Calculated properties

We ran HSE06, as a correction to r2SCAN+rVV10 on the (001) surface of Cu2CdSnTeSe3 in Cm (remark: from the mean of two faces 0.3 eV apart) and found that its ionisation potential at the HSE06 level is 5.21 eV and its HSE06 electron affinity of the most stable surface is 4.45 eV.
We ran r2SCAN on calcite-type lutetium borate and found that its total magnetic moment per atom is 0.00 μ_B/atom.